| Crystal | Symmetry | Case | Theory | DOS near EF (about ±0.4 eV) [states/eV per atom] | DOS spin polarization near EF [%] | Largest on-site spin moment [μ_B] |
|---|---|---|---|---|---|---|
| MnNi7 | Fm-3m | substitutional Ti impurity at the Mn site, 1/4 substitution | PBEsol | 1.247 | -39.75 | 3.190 |